First-principles data

P21/c ZrO2 with 12.5% of the cations replaced by Ti, in-plane cell vectors of the polar phase's (111) plane scaled by +2% biaxial strain, own orientation of lowest energy, one special quasi-random Zr28Ti4O64 cell
functional: DFT-PBEsol
remark: not checked against measurements
mean static dielectric constant at fixed strain: 25.4
static permittivity normal to the film at fixed strain, with its long axis at about 55° to the film's normal, its twofold axis at about 55° to the film's normal and the normal within its obtuse angle: 26.8
⟨ε_∞⟩: 5.75
lowest principal static dielectric constant at constant strain: 19.5
second-largest principal static permittivity at constant strain: 28.1
largest principal static dielectric constant at fixed strain: 28.6

P21/c HfO2 with 12.5% of the cations replaced by Ti, in-plane cell vectors of the polar phase's (111) plane scaled by 0% biaxial strain, own orientation of lowest energy, one special quasi-random Hf28Ti4O64 cell
functional: DFT (LDA)
remark: not checked against measurements
mean static dielectric constant at fixed strain: 27.7
clamped static ε_⊥, with the long axis at approx. 55° and the twofold axis at approx. 55° to the film normal and the normal within its acute angle: 25.0
⟨ε_∞⟩: 5.23
lowest principal static dielectric constant at constant strain: 16.9
second-largest principal static permittivity at constant strain: 26.8
largest principal static dielectric constant at fixed strain: 39.6

tetragonal (P42/nmc) Hf0.5Zr0.5O2 with Ge on 6.25% of the cation sites, clamped to the polar phase's (111) plane at -2% biaxial strain, in its own lowest orientation, one quasi-random Hf15Zr15Ge2O64 cell
functional: DFT-PBEsol
remark: the same calculation in r2SCAN+rVV10 missed its lab check; the tetragonal cell is distorted, and is tetragonal only on average
mean static dielectric constant at fixed strain: 32.3
static permittivity normal to the film at fixed strain, with its fourfold axis at about 55° to the film's normal: 34.7
lowest principal static dielectric constant at constant strain: 19.8
second-largest principal static permittivity at constant strain: 35.6
largest principal static dielectric constant at fixed strain: 41.7

Hf0.5Zr0.5O2:Gd (Pca2₁, 6.25% cation-site substitution, 1.56% of O sites vacant for charge balance), (001) film, +1% biaxial strain, one Hf15Zr15Gd2O63 SQS
functional: DFT (r2SCAN)
remark: not checked against measurements
mean static dielectric constant at fixed strain: 25.0
clamped out-of-plane dielectric constant of the film (static): 26.6
⟨ε_∞⟩: 4.80
static dielectric constant along the long a axis at fixed strain: 21.2
low-frequency dielectric constant along [010], clamped cell: 27.2
static dielectric tensor component ε_33 at fixed strain, with 3 along the polar axis c: 26.6